Computed values

| Formula | Symmetry | Theory | Volume [Å3/atom] |
|---|---|---|---|
| Pr2Te3O12 | P-3m1 | r²SCAN | 16.7 |